[r2SCAN+rVV10] triclinic C₂₂H₂₄CdCl₂N₈O₂S₂ in P1̄: quadrupole coupling size (Cl) = 14.4 MHz, highest NQR line (Cl) = 7.42 MHz
[r2SCAN] orthorhombic La₃Au₄Al₄ in Immm: computed band gap = 0.00 eV
[r2SCAN] ScIr4ZnGa2 in P4/mmm: mean Bader basin volume (Sc) = 8.7 Å³, mean Bader basin volume (Ir) = 18.8 Å³, mean Bader basin volume (Zn) = 9.6 Å³, mean Bader basin volume (Ga) = 10.4 Å³
[r2SCAN] orthorhombic Nb₃V₂B₆ in Cmmm: permittivity at 633 nm (ε1) = 1.5, permittivity at 633 nm (ε2) = 22